We ran r2SCAN on Bi1 In2 Ti5 (I4/mmm, #139) and found that its lattice parameter a is 4.209 Å and its unit-cell parameter c is 16.94 Å.

We ran PBEsol on neutral oxygen in an interstitial position in As3 Ga5 N2 (C2, #5) (30-atom supercell, elemental reference states) and found that its E_f is -1.17 eV.

We ran PBE0 on As4 Be1 Mg1 Pb1 Sn1 (I-4, #82) and found that its calculated E_gap is 1.48 eV.

When iron indium selenide (I-4, #82) is calculated with PBEsol+DMFT, the maximum long-time d-shell magnetic moment in the paramagnetic phase is 3.809 μ_B and the max. instantaneous d moment is 3.843 μ_B.

We ran r2SCAN on a phosphorus substitutional on tellurium (site 2 of 3) in 1T'-tantalum ditelluride (C2/m, #12) (sublattice concentration 1/18) (remark: doubtful: it includes the strain energy of another functional's geometry) and found that its substitutional energy is 0.24 eV.

We ran r2SCAN+rVV10 on a neutral barium self-interstitial in Ba3 Cr2 S6 (R-3c, #167) (44-atom supercell, elemental reference states) (remark: not the ground state; doubtful: it includes the strain energy of another functional's geometry) and found that its E_f is -0.23 eV.

We ran r2SCAN on a (110)-oriented film of Al2 Mn1 V1 (approximately 12 Å thick) (remark: doubtful) and found that its work function is 4.46 eV.

When the (010) surface of Y3FeAg (P21/m) (5.7 Å film) is calculated with SG4, the work function is 2.82 eV.

When a (001)-oriented surface of Hf4 S1 (P2/c, #13) (film 8.6 angstroms in thickness) is calculated with PBEsol, the γ_surf is 2.13 J m-2.

We ran rSCAN on a neutral scandium vacancy defect in In1 N7 Sc6 (R-3, #148) (28-atom supercell, elemental reference states) (remark: doubtful: it includes the strain energy of another functional's geometry) and found that its E_f is 9.98 eV.

When Cu5 Ni1 Sn2 (Pmm2, #25) is calculated with r2SCAN, the N(E) within ~0.4 eV of EF is 0.334 states/eV per atom and the ΔH_mix relative to Cu₃Sn (Pmmn) and Ni₃Sn (Pmmn) is 1.236 meV atom⁻¹.

When Sb substituting for Si in BaCa2MgSi2O8 (P-3) (1 in 6) is calculated with HSE06 (remark: doubtful: it includes the strain energy of another functional's geometry), the substitutional energy is 7.33 eV.

We ran HSE12 on Al1 Hf1 Sb2 Zr5 (Amm2, #38) and found that its calculated E_gap is 0.00 eV.

We ran PET-OMat-S (machine-learned potential) on Se substituting for Br (site 1 of 2) in Tl2ReBr6 (C2/m) (1 in 24) (remark: not the ground state; doubtful: it includes the strain energy of another functional's geometry) and found that its substitutional energy is 1.21 eV.

We ran PBEsol on ZnHg2SSe2 (Cmc21) and found that its crystallographic density Dx is 7.172 g/cc, its average nearest-neighbor distance ⟨dNN⟩ is 2.443 Å, its lattice parameter a is 12.49 Å, its lattice constant b is 7.194 Å, its unit-cell parameter c is 6.766 Å and its mean separation ⟨d⟩ between zinc and its 4 closest neighbors is 2.390 Å.

When a (010)-oriented surface of Cs2 Sn1 Te4 Zn2 (C2/m, #12) (film 4.5 angstroms in thickness) is calculated with r2SCAN+SOC (remark: doubtful: it includes the strain energy of another functional's geometry), the γ_surf is 0.20 J m-2.